{"compound": "Au5InSn6", "space_group": "C2/m", "system": "Pb substituting for Sn (next to 6 Au), 8.33% Pb", "method": "DFT (PBEsol)", "mean density of states in a window of roughly ±0.4 eV centred on EF [states/eV per atom]": 0.397}